First-principles data

According to optB88-vdW, Ta$_2$Mo$_6$Se$_{15}$Cl in Cm has a N(E) within ~0.4 eV of E$_F$ of 0.380 states/eV per atom.

According to DFT-LDA, Al substituting for Ge in TiMoSiGe in Pmm2 (1 in 8) has a N(E) within ~0.4 eV of E$_F$ of 0.665 states/eV per atom.

According to MS-PBEl, a neutral Co vacancy (6-fold site) in HfCoAl in P31m (27-atom cell) has a N(E) within ~0.4 eV of E$_F$ of 0.644 states/eV per atom.

At the rev-vdW-DF2 level, NbSn$_2$PtTe$_4$Se$_4$ in P2/m shows a N(E) within ~0.4 eV of E$_F$ of 0.566 states/eV per atom.